Computed values

1. clean (110)-oriented RuAl surface, C atom (bonded to 3 H and Si; one of 3 alike) of intact adsorbed SiMe3(OH), θ = 1.00 nm⁻²: r²SCAN ΔSCF on r²SCAN+rVV10 geometries (remark: not checked against measurements; the hole is probably overscreened in this small cell; a charge-transfer final state, so the main line may lie higher) core-level C 1s binding-energy shift (relative to C bonded to 3 H and Si in gaseous SiMe3(OH), after adding the adsorbate-free surface's work function) 0.16 eV, final-state (screening) part of the C 1s shift (relative to C bonded to 3 H and Si in gaseous SiMe3(OH), after adding the adsorbate-free surface's work function) -1.09 eV
2. amorphous SiO2 with 4.1 OH groups/nm², C atom (in C2H8N, which has no bond to the surface; bonded to 3 H and N; one of 2 alike) of reacted HNMe2 (turned into C2H8N (with H from the slab, with no bond to the surface)), θ = 0.69 nm⁻²: PBEsol ΔSCF on r²SCAN+rVV10 geometries (remark: not checked against measurements; one small patch, and a learned potential made the glass; the surface is metastable, as it has a lower form; other products may be lower) core-level C 1s binding-energy shift (relative to C bonded to 3 H and N in gaseous HNMe2) 0.72 eV
3. Si(100)-(2×1):H with H–Si–Si–H dimers, C atom (in C10H14IrO4; bonded to O and 2 C; one of 4 alike) of the adsorbed product of the step Si-H* + Ir(acac)3 → Si-Ir(acac)2* + Hacac, θ = 0.85 nm⁻²: PBEsol ΔSCF on r²SCAN+rVV10 geometries (remark: not checked against measurements; the product may have lower forms; less sure, as electrons probably drifted into a level that the hole pulls down) core-level C 1s binding-energy shift (relative to C bonded to O and 2 C in gaseous Ir(acac)3) -0.19 eV
4. Mo(110) with one threefold-site O atom per two top-layer Mo atoms (2×1 periodicity), C atom (bonded to 2 H, C and Al; C-C 1.53 Å, C-Al 1.97 Å) of intact adsorbed AlEt3, θ = 0.89 nm⁻²: RPBE ΔSCF on r²SCAN+rVV10 geometries (remark: not checked against measurements; at best metastable, as a reacted form is lower) core-level C 1s binding-energy shift (relative to C bonded to 2 H, C and Al in gaseous AlEt3, after adding the adsorbate-free surface's work function) -1.15 eV
5. bare monoclinic ZrO2(-111), C atom (bonded to O and 2 C, and to O of the surface) of intact adsorbed hexafluoroacetylacetone (enol), coverage 0.75 per nm²: HSE06 ΔSCF on r²SCAN+rVV10 geometries (remark: not checked against measurements; at best metastable, as a reacted form is lower) C 1s binding energy shift relative to C bonded to O and 2 C in gas-phase Hhfac (heavy-atom neighbors at 1.31, 1.36 and 1.52 Å) -0.52 eV
6. clean W(110), C atom (in C8H13Pt; bonded to 3 H and Pt) of reacted Pt(MeCp)Me3 (split into C8H13Pt (on W) and CH3 (on W)), θ = 0.88 nm⁻²: RPBE ΔSCF on r²SCAN+rVV10 geometries (remark: not checked against measurements; other products may be lower) C 1s XPS chemical shift vs. C bonded to 3 H and Pt in gas-phase (MeCp)PtMe3 (adsorbate-free surface work function added) -1.23 eV
7. hydroxylated monoclinic HfO2(-111), with 2.3 terminal OH and 2.3 bridging OH per nm², C atom (in C8H8O2Ru; bonded to O and Ru; one of 2 alike) of the adsorbed product of the step Ru(chd)(CO)3 → Ru(chd)(CO)2* + CO (chd = 1,3-cyclohexadiene), coverage 0.76 per nm²: HSE06 ΔSCF on r²SCAN+rVV10 geometries (remark: not checked against measurements; the product may have lower forms) core-level C 1s binding-energy shift (relative to C bonded to O and Ru in gaseous Ru(chd)(CO)3) -1.10 eV
8. bare cubic TaN(100), distorted, C atom (bonded to 3 H and O) of intact adsorbed MeOH, coverage 0.65 per nm²: PBEsol ΔSCF on r²SCAN+rVV10 geometries (remark: not checked against measurements; the thin slab distorts; the surface is metastable, as it has a lower form; the slab is probably too thin, so it may be 0.4 eV off) core-level C 1s binding-energy shift (relative to C bonded to 3 H and O in gaseous MeOH, after adding the adsorbate-free surface's work function) -1.52 eV
9. (2×2)-O_hcp/Ru(0001) at θ_O = 0.25, C atom (bonded to 2 H, N and C; C-N 1.48 Å, C-C 1.54 Å) of intact adsorbed trimethyl(pyrrolidino)silane, θ = 0.99 nm⁻²: r²SCAN ΔSCF on r²SCAN+rVV10 geometries (remark: not checked against measurements; the hole is probably overscreened in this small cell) core-level C 1s binding-energy shift (relative to C bonded to 2 H, N and C in gaseous SiMe3(NC4H8), after adding the adsorbate-free surface's work function) -0.34 eV, final-state (screening) part of the C 1s shift (relative to C bonded to 2 H, N and C in gaseous SiMe3(NC4H8), after adding the adsorbate-free surface's work function) -1.64 eV
10. clean (100)-oriented TiN surface, C atom (bonded to 3 H and C) of intact adsorbed EtOH, θ = 0.86 nm⁻²: RPBE ΔSCF on r²SCAN+rVV10 geometries (remark: not checked against measurements; the hole is probably overscreened in this small cell) core-level C 1s binding-energy shift (relative to C bonded to 3 H and C in gaseous EtOH, after adding the adsorbate-free surface's work function) -1.76 eV
11. clean α-Al2O3(0001), C atom (bonded to H and 2 C) of intact adsorbed thiophene, θ = 0.73 nm⁻²: PBEsol ΔSCF on r²SCAN+rVV10 geometries (remark: not checked against measurements) core-level C 1s binding-energy shift (relative to C bonded to H and 2 C in gaseous thiophene) 0.06 eV
12. clean CoSi2(111) with the surface stacking sequence Si/Co/Si, C atom (in C3H5O; bonded to 3 H and C) of reacted EtCOOH (split into C3H5O (on Co and Si) and OH (on Si)), θ = 0.91 nm⁻²: r²SCAN ΔSCF on r²SCAN+rVV10 geometries (remark: not checked against measurements; other products may be lower) shift in carbon 1s binding energy from that of C bonded to 3 H and C in propionic acid vapor, once the pre-adsorption surface work function is added -1.25 eV, initial-state part of the C 1s shift (relative to C bonded to 3 H and C in gaseous EtCOOH, after adding the adsorbate-free surface's work function) 0.80 eV, final-state (screening) part of the C 1s shift (relative to C bonded to 3 H and C in gaseous EtCOOH, after adding the adsorbate-free surface's work function) -2.05 eV
13. bare NiSi(010), in the setting Pnma, whose b is the shortest axis, C atom (bonded to H and 2 C, and to Si of the surface) of intact adsorbed pyridine, coverage 0.89 per nm²: r²SCAN ΔSCF on r²SCAN+rVV10 geometries (remark: not checked against measurements; the thin slab distorts; the surface is metastable, as it has a lower form) core-level C 1s binding-energy shift (relative to C bonded to H and 2 C in gaseous pyridine, 1.39 and 1.39 Å from its heavy neighbours, after adding the adsorbate-free surface's work function) -1.19 eV, initial-state part of the C 1s shift (relative to C bonded to H and 2 C in gaseous pyridine, 1.39 and 1.39 Å from its heavy neighbours, after adding the adsorbate-free surface's work function) 1.43 eV, final-state (screening) part of the C 1s shift (relative to C bonded to H and 2 C in gaseous pyridine, 1.39 and 1.39 Å from its heavy neighbours, after adding the adsorbate-free surface's work function) -2.62 eV
14. SiO2 on 4H-SiC(11-20), C atom (bonded to 3 Si at 1.79 to 1.81 Å; 0.0 Å from the defect's centre; 0.8 Å into the 4H-SiC from the interface) at a C dangling bond (backed by three Si) (charge -1; 0.8 Å into the 4H-SiC from the interface) in a stack: PBEsol ΔSCF on HSE06 geometries (remark: atoms' shifts narrowly missed their lab check; one small model of the interface) C 1s XPS peak shift toward higher binding energy relative to the mean line inside defect-free 4H-SiC -1.86 eV, C 1s binding energy shift due to initial-state effects, relative to the line averaged over the 4H-SiC interior before the defect is introduced -1.85 eV, screening contribution to the C 1s binding-energy shift, referenced to the average peak position inside the 4H-SiC without the defect -0.01 eV
15. C in Fd-3m, Al on C's site next to interstitial H, charge 0, atom: C with 1 H at 1.10 Å, 3 C at 1.52 to 1.54 Å and 1 Al at 2.01 Å, 1.1 Å from the defect: PBEsol ΔSCF on r²SCAN geometries (remark: such values missed their lab check; it made C-H's shift too negative) C 1s binding energy shift with respect to the pristine bulk -0.15 eV
16. bare AlN(10-10), C atom (bonded to 2 C and N) of intact adsorbed aniline, coverage 1.08 per nm²: r²SCAN ΔSCF on r²SCAN+rVV10 geometries (remark: not checked against measurements; less sure, as electrons probably drifted into a level that the hole pulls down) C 1s XPS chemical shift with respect to aniline in the gas phase (C bonded to N and 2 C) 0.22 eV, final-state (screening) part of the C 1s shift (relative to C bonded to N and 2 C in gaseous aniline) -1.53 eV
17. bare C54-TiSi2(001), C atom (bonded to 2 C and O, and to Si of the surface) of intact adsorbed acetylacetone (enol), coverage 0.64 per nm²: PBEsol ΔSCF on r²SCAN+rVV10 geometries (remark: not checked against measurements; the thin slab distorts; the surface is metastable, as it has a lower form) core-level C 1s binding-energy shift (relative to C bonded to O and 2 C in gaseous Hacac, 1.31, 1.38 and 1.49 Å from its heavy neighbours, after adding the adsorbate-free surface's work function) -2.85 eV
18. clean Ir(111), C atom (in CH3; bonded to 3 H, and to Ir of the surface) of the adsorbed product of the step GaMe3 → GaMe2* + Me*, θ = 0.98 nm⁻²: RPBE ΔSCF on r²SCAN+rVV10 geometries (remark: not checked against measurements; the product may have lower forms) C 1s core-level shift (CLS) referenced to C with 3 H and one Ga as bonded neighbors in the free TMGa molecule, corrected by adding the work function of the adsorbate-free surface -1.40 eV
19. bare Co(0001), C atom (bonded to 3 H and C) of intact adsorbed EtSH, coverage 1.19 per nm²: RPBE ΔSCF on r²SCAN+rVV10 geometries (remark: not checked against measurements; at best metastable, as a reacted form is lower; the hole is probably overscreened in this small cell) core-level C 1s binding-energy shift (relative to C bonded to 3 H and C in gaseous EtSH, after adding the adsorbate-free surface's work function) -0.73 eV
20. bare a-InGaZnO4, C atom (bonded to F and 2 C, and to Ga of the surface) of intact adsorbed hexafluorobutadiene, θ = 0.86 nm⁻²: PBEsol ΔSCF on r²SCAN+rVV10 geometries (remark: not checked against measurements; one small patch, and a learned potential made the glass; a bond of the surface opens) core-level C 1s binding-energy shift (relative to C bonded to 2 C and F in gaseous C4F6) -1.97 eV
21. β-Si3N4(0001) surface with 6.0 NH2 and 6.0 NH groups per nm², C atom (in C6H18N3Zr; bonded to 3 H and N; one of 6 alike) of the adsorbed product of the step N-H* + Zr(NMe2)4 → N-Zr(NMe2)3* + HNMe2, θ = 0.67 nm⁻²: r²SCAN ΔSCF on r²SCAN+rVV10 geometries (remark: not checked against measurements; the product may have lower forms) C 1s XPS chemical shift referenced to carbon bonded to 3 H and N in gaseous tetrakis(dimethylamido)zirconium(IV) -1.81 eV, initial-state effect on the C 1s XPS shift from C bound to 3 H and N in the free Zr(NMe2)4 molecule -0.97 eV, final-state (screening) part of the C 1s shift (relative to C bonded to 3 H and N in gaseous Zr(NMe2)4) -0.84 eV
22. clean Pt(111), C atom (in C9H9O3Ru; bonded to 2 H and C, and to Pt of the surface) of the adsorbed product of the step Ru(dmbd)(CO)3 → C9H9O3Ru* + H* (Ru(dmbd)(CO)3 dissociates at a C-H bond of one of the diene's methyls; dmbd = 2,3-dimethylbutadiene), θ = 0.94 nm⁻²: r²SCAN ΔSCF on r²SCAN+rVV10 geometries (remark: not checked against measurements; the program warned about the relaxation's electronic state; the product may have lower forms) core-level C 1s binding-energy shift (relative to C bonded to 2 H, C and Ru in gaseous Ru(dmbd)(CO)3, after adding the adsorbate-free surface's work function) -0.43 eV, initial-state part of the C 1s shift (relative to C bonded to 2 H, C and Ru in gaseous Ru(dmbd)(CO)3, after adding the adsorbate-free surface's work function) 1.71 eV, final-state (screening) part of the C 1s shift (relative to C bonded to 2 H, C and Ru in gaseous Ru(dmbd)(CO)3, after adding the adsorbate-free surface's work function) -2.14 eV